First-principles data

Compound; Symmetry; System; Method; Remark; Result
HgSnS; P3m1; (11-20) surface, 5.9 Å film; DFT (r2SCAN); -; "average nearest-neighbor distance 2.753 Å; film thickness (nucleus to nucleus) 5.583 Å; minimum interatomic distance 2.533 Å"
W₄TaTi(100) surface; Cmmm; thickness t = 8.9 Å; DFT (r2SCAN); -; "average nearest-neighbor distance 2.666 Å; film thickness (nucleus to nucleus) 6.678 Å; minimum interatomic distance 2.615 Å"
CoCuSn4; R-3m; (11-20) surface, 8.8 Å film; DFT (r2SCAN); -; "average nearest-neighbor distance 2.611 Å; film thickness (nucleus to nucleus) 6.791 Å; minimum interatomic distance 2.508 Å"
Mg4Sc5Ni; P4/mmm; (101) surface, 12.6 Å film; DFT (r2SCAN); -; "average nearest-neighbor distance 2.931 Å; film thickness (nucleus to nucleus) 12.30 Å; minimum interatomic distance 2.434 Å"
NiCo₄; -; (110) film, slab thickness ca. 8 Å, Miller indices {210} in the underlying cubic lattice, Fe substitution at the outermost Co positions; DFT (PBEsol); -; "average nearest-neighbor distance 2.376 Å; height difference Δz between the highest and lowest atoms 6.794 Å; separation between a replacement atom and the closest atom in the rest of the thin film 2.344 Å"
Sc₄AsS₃(100) surface; I4/mmm; thickness t = 10.4 Å; DFT (r2SCAN); -; "average nearest-neighbor distance 2.548 Å; film thickness (nucleus to nucleus) 8.548 Å; minimum interatomic distance 2.461 Å"
NiIrBaSi₂(100) surface; I4̄m2; thickness t = 4.0 Å; DFT (r2SCAN); -; "average nearest-neighbor distance 2.461 Å; film thickness (nucleus to nucleus) 3.687 Å; minimum interatomic distance 2.186 Å"
Al₂VTi(100) surface; I4/mmm; thickness t = 5.8 Å; DFT (r2SCAN); doubtful; "average nearest-neighbor distance 2.744 Å; film thickness (nucleus to nucleus) 4.005 Å; minimum interatomic distance 2.677 Å"
Cu3Al; P63/mmc; (10-10) surface, 8.9 Å film; DFT (r2SCAN); -; "average nearest-neighbor distance 2.514 Å; film thickness (nucleus to nucleus) 7.253 Å; minimum interatomic distance 2.484 Å"
CaPS3; C2/m; sheet, 2 layers; rev-vdW-DF2; -; "average nearest-neighbor distance 2.203 Å; height difference Δz between the highest and lowest atoms 9.943 Å; mean interlayer spacing ⟨d⟩ 6.554 Å"
AgYSrSTe₂(010) surface; Cmcm; thickness t = 7.1 Å; hybrid DFT (HSE06); -; "average nearest-neighbor distance 2.710 Å; film thickness (nucleus to nucleus) 5.036 Å; minimum interatomic distance 2.667 Å"
zinc telluride(112̄0) surface; P6₄22; thickness t = 11.4 Å; hybrid DFT (HSE06); -; "average nearest-neighbor distance 2.628 Å; film thickness (nucleus to nucleus) 11.27 Å; minimum interatomic distance 2.521 Å"
AgMg₂Ca₃(110) surface; P4/mmm; thickness t = 10.5 Å; DFT (r2SCAN); -; "average nearest-neighbor distance 3.193 Å; film thickness (nucleus to nucleus) 8.536 Å; minimum interatomic distance 3.048 Å"
AgPSe; Pnma; (100) surface, 18.4 Å film; DFT (r2SCAN); -; "average nearest-neighbor distance 2.292 Å; film thickness (nucleus to nucleus) 16.58 Å; minimum interatomic distance 2.228 Å"
Cr₂ReO₆(101) surface; P4₂/mnm; thickness t = 8.0 Å; DFT (r2SCAN); -; "average nearest-neighbor distance 1.870 Å; film thickness (nucleus to nucleus) 6.908 Å; minimum interatomic distance 1.826 Å"
gallium(010) surface; Cmcm; thickness t = 4.0 Å; DFT (r2SCAN); -; "average nearest-neighbor distance 2.787 Å; film thickness (nucleus to nucleus) 2.042 Å; minimum interatomic distance 2.787 Å"